Simulation summary

[transition-state theory on rev-vdW-DF2//r2SCAN+rVV10] non-crystalline SiO2 with 4.1 surface OH groups per square nanometer, MoCl5 adsorbed on a full inhibitor layer of (tert-butyl)(dimethylamino)dimethylsilane (bound by SiMe2(tBu)(NMe2) + H* → SiC6H15* + C2H7N; 2.1 per nm²), 1.45 nm² supercell, gas pressure 10 Pa (remark: not checked against measurements; one patch of a glass that a learned potential made; the slab has a lower form; with estimated vibrations): base-10 logarithm of the equilibrium fractional coverage of the intact adsorbate at 400 °C, without reactions = -8.6